Crystal  Space group  Method  Remark  Bulk modulus [GPa]
Ba₂Li  I4/mcm, no. 140  HSE06 hybrid DFT  -  9
ordered W₀.₅Mo₀.₅Si₂C₃  P3m1, no. 156  MACE-MPA-0 (machine-learned potential)  -  185
SrSnHgO₂Cl₂  Cm, no. 8  r2SCAN meta-GGA  -  38
Ba2Cd2Au4ZnAg  C222  r2SCAN meta-GGA  -  59
La₃InS₆  R3, no. 146  SevenNet-0 (machine-learned potential)  -  59
ordered In₀.₅Al₀.₅As₀.₅Sb₀.₅  Pmmn, no. 59  DFT (PBEsol)  -  63
Mo₂B₃  Imm2, no. 44  SevenNet-l3i5 (machine-learned potential)  -  302
CaAuAg  Imma, no. 74  MACE-MPA-0 (machine-learned potential)  -  55
Sc₃GaO  Pm-3m, no. 221  PET-OMat-S (machine-learned potential)  -  100
InGa3Sb4  R3m  DFT (PBEsol)  -  48
Ga₄Al₂PSb₅  P3m1, no. 156  DFT (PBEsol)  -  55
ordered Mg₀.₅Hg₀.₅ThN₂  Pmm2, no. 25  HSE06 hybrid DFT  -  100
WV₂C₂  R-3m, no. 166  SevenNet-l3i5 (machine-learned potential)  -  200
Tl2BiAsTe4  P2/m  DFT-LDA  -  41
Al7As5Sb2  I-4m2  DFT (PBEsol)  -  66
In₂BiSbTe₄  P2/m, no. 10  DFT-LDA  -  43
HfVC  Fmmm, no. 69  DFT (PBEsol)  -  215
PbZnS₂  Pmn2₁, no. 31  rVV10  -  25
Sn2GeSe3  P3m1  SOGGA11  doubtful: differences from other cells or methods may come from unequal k-meshes, smearings or other settings  71
FrPdH₂  Cmcm, no. 63  DFT (PBEsol)  -  21
ScIrSn  F-43m, no. 216  r2SCAN meta-GGA  -  127
YAgS₂  P-3m1, no. 164  PET-OMAD-S+D3(BJ) (machine-learned potential)  -  79
Zn2Al3  R-3m  DFT (PBEsol)  -  85
CePdSb  P63/mmc  PET-OMat-S (machine-learned potential)  -  72
NaLiCdI₄  P2/m, no. 10  DFT (PBEsol)  -  15
InAl2PAs2  I-4m2  DFT (PBEsol)  -  71
KLiHgSe₂  I-4m2, no. 119  PET-OMAD-S (machine-learned potential)  -  24
SrIrRhO₆  P312, no. 149  MACE-MPA-0 (machine-learned potential)  -  80
NaBTiO₄  I-4, no. 82  HISS  -  67
KLi2SbSe3S  Cm  DFT (PBEsol)  -  24
Be2CdHgS4  I-4  DFT (PBEsol)  -  77
NaLi₂S₉  Imm2, no. 44  DFT (PBEsol)  -  24